Ti2P (space group P-62m, no. 189) by DFT (PBEsol) → ΔH_f -1.17 eV per atom
Mg4CuO5 (space group I4/m) by DFT (r2SCAN) → electronic density of states at the Fermi level N(E_F) 0.435 states/eV per atom, maximum local spin moment 0.651 Bohr magnetons